{"compound": "Al₂TaNbS₈", "space_group": "C2", "system": "+1.5% equibiaxial strain in (001)", "method": "PBEsol", "remark": "doubtful", "harmonic average of the effective mass of holes over crystal directions [m₀]": 1.087}
{"compound": "Rb₂WCl₆", "space_group": "Fm3̄m", "system": "under 2 GPa pressure", "method": "PBE", "mean density of states in a window of roughly ±0.2 eV centred on EF [states/eV per atom]": 1.159}
{"compound": "ScTlS₂", "space_group": "P6₃/mmc", "method": "PBE", "harmonic average of the effective mass of holes over crystal directions [m₀]": 0.341}
{"compound": "1T-PtSe₂", "system": "+0.8% equibiaxial strain in (0001)", "method": "PBE+D3(BJ)", "lowest zone-center optical phonon frequency (negative if imaginary) [1/cm]": 157.8}